According to PBEsol ΔSCF on r2SCAN geometries, Sr_Hf–H_i in ordered Hf0.5Zr0.5O2 (Pc, no. 7) (polar orthorhombic phase, Hf and Zr in alternate (001) planes, charge -1, atom: O with 1 H at 0.97 Å, 1 Hf at 2.10 Å, 1 Zr at 2.26 Å and 1 Sr at 2.43 Å, 1.0 Å from the defect) (remark: such values missed their lab check) has an O 1s binding energy shift with respect to the corresponding site in the pristine bulk of 1.77 eV and an O 1s XPS chemical shift vs. the mean of all oxygen sites in the defect-free crystal of 1.54 eV.